Compound & System & Functional & Remark & Covered area fraction (van der Waals spheres) & Diameter of the largest opening between the molecules [Å] & Mean h_top of the molecules, measured from the surface [Å] \\
\hline
NH2/NH-terminated amorphous Si3N4 (4.3 NH2/nm², 4.3 NH/nm²) & inhibitor layer of chlorotrimethylsilane (bound by SiMe3Cl + H* → SiC3H9* + HCl), 1.16 nm² cell, 0.9 molecules per nm² & r2SCAN+rVV10 & one patch of a glass that a learned potential made; the slab has a lower form; this layer may not form & 0.28 & 8.3 & 3.4 \\
clean Ru(0001) surface & inhibitor layer of pinacolborane (bound by HBpin → BC6H12O2* + ½ H2), 1.57 nm² cell, 0.6 molecules per nm² & r2SCAN+rVV10 & - & 0.25 & 8.8 & 5.4 \\
methylated amorphous SiO2 (a model of SiOCH), with 2.8 Si-CH3 and 1.4 OH per nm² & full inhibitor layer of acetylacetone (enol) (bound by Hacac + OH* → C5H7O2* + H2O), 1.45 nm² cell, 0.7 molecules per nm² & r2SCAN+rVV10 & another form might fill its gaps; one patch of a glass that a learned potential made; the slab may have a lower form; this layer may not form & 0.25 & 8.6 & 2.1 \\
a-Al2O3 with a surface OH coverage of 7.2 per nm² & inhibitor layer of iodoethane (bound by EtI + H* → C2H5* + HI), 1.11 nm² cell, 0.9 molecules per nm² & r2SCAN+rVV10 & one patch of a glass that a learned potential made; the slab has a lower form & 0.16 & 9.8 & 1.9 \\
a-WO3 with 4.1 OH/nm² (W native oxide model) & inhibitor layer of ethanol (bound by EtOH + OH* → C2H5O* + H2O), 1.46 nm² cell, 0.7 molecules per nm² & r2SCAN+rVV10 & one patch of a glass that a learned potential made; this layer may not form & 0.13 & 9.9 & 1.3 \\
a-TiO2 with a surface OH coverage of 4.1 per nm² & full inhibitor layer of butylphosphonic acid (bound by BuPO3H2 + OH* → PC4H10O3* + H2O), 1.46 nm² cell, 3.4 molecules per nm² & r2SCAN+rVV10 & one patch of a glass that a learned potential made; some protons have moved & 0.94 & 1.8 & 4.4 \\
clean W(110) surface & full inhibitor layer of hexamethyldisilazane (bound by SiMe3(NHSiMe3) → Si2C6H18N* + ½ H2), 1.48 nm² cell, 2.0 molecules per nm² & r2SCAN+rVV10 & a molecule has in effect broken & 0.97 & 0.6 & 6.1 \\
Cu2O(100) with 5.6 bridging OH/nm² (model of native copper oxide) & inhibitor layer of butanethiol (bound by BuSH + OH* → C4H9S* + H2O), 1.43 nm² cell, 0.7 molecules per nm² & r2SCAN+rVV10 & - & 0.22 & 9.3 & 4.3 \\
pristine (100) surface of TiC & inhibitor layer of butanethiol (bound by BuSH → C4H9S* + H*), 1.21 nm² cell, 0.8 molecules per nm² & r2SCAN+rVV10 & - & 0.30 & 6.5 & 5.2 \\
dimerized Si(100)-(2×1) surface saturated with one H atom per dimer atom & inhibitor layer of aniline (bound by aniline → C6H6N* + H*, opening a bond of the surface), 1.18 nm² cell, 0.8 molecules per nm² & r2SCAN+rVV10 & this layer may not form & 0.31 & 8.1 & 4.9 \\
bare Cu(111) & inhibitor layer of butanethiol (bound by BuSH → C4H9S* + ½ H2), 1.48 nm² cell, 0.7 molecules per nm² & r2SCAN+rVV10 & - & 0.21 & 8.6 & 4.5 \\